DFT results

Formula  Case  Theory  Remark  Zr–H bond length [Å]  Zr–N bond length [Å]  Length of the shortest bond from zirconium to surface oxygen [Å]  Longest Zr–O(surf) bond length [Å]  Δz above the uppermost heavy atom of the adsorbate-free surface [Å]
α-cristobalite SiO2(101) slab with single (Q3) silanols at a coverage of 4.9 nm⁻²  Zr atom (in C4H13N2Zr; bonded to H and 2 N, and to 2 O of the surface) of the adsorbed product of the step O-Zr(NMe2)3* → O-ZrH(NMe2)2* + MeN=CH2 (earlier: Zr(NMe2)4 binds at O-H and loses NMe2 as HNMe2), coverage 0.61 per nm²  r2SCAN+rVV10  the product may have lower forms  1.92  2.03  1.99  2.52  1.3